Computed values

WC run on Ge5SSe2Te2 (P1, triclinic) (remark: doubtful: it includes the strain energy of another functional's geometry) finished: energy difference ΔE with respect to the Cm arrangement having 0% dissimilar-atom pairs = -0.347 meV atom⁻¹